- TiNb2Mo3 (010) surface in Cmm2, no. 35, 9.0 Å thin film: HSE06 hybrid DFT calculated E_g 0.00 eV
- Ca4MgGa3 in P4/mmm, Ge substituting for Ga (site 1 of 3), 1 in 12: DFT-LDA (remark: doubtful: it includes the strain energy of another functional's geometry) substitutional energy -0.30 eV
- Mo12Ir2PtAl in Pmm2, no. 25, neutral missing Mo atom (V_Mo) (next to 2 Ir, 10 Mo and 2 Pt), supercell of 32 atoms: r2SCAN meta-GGA average outward movement of the atoms coordinating the defect site -0.050 angstrom, maximum atomic displacement in the host lattice 0.136 angstrom
- IrCoNi2Al4 in R-3m, no. 166: PBEsol+DMFT maximum PM-phase persistent d-shell moment 0.381 μ_B, largest unscreened (instantaneous) d-shell local moment 1.346 μ_B
- Rh2Ge (100) surface in Pnma, no. 62, 10.8 Å thin film: HISS near-Fermi-level density of states (DOS, window half-width ≈ 0.2 eV) 0.434 states/eV per atom
- Au3TaSe4 in P-43m, V substituting for Ta, 1 in 4: mBJ calculated largest energy gap near the Fermi level 1.059 eV, calculated energy gap between occupied and unoccupied states 1.059 eV
- spinel disodium tungstate, neutral Na-on-W antisite (Na_W), supercell of 28 atoms: DFT (PBEsol) total magnetic moment per cell 1 μ_B, maximum spin magnetic moment on a single atom 0.192 μ_B
- Ag2Au2As3PO8 in Pm: HSE06+D3(BJ) calculated E_g 1.10 eV